formula	symmetry	theory	remark	reciprocal of the direction-averaged inverse hole effective mass [m_e]
ordered BaAs0.25P2.75	P1	PBEsol	doubtful	0.865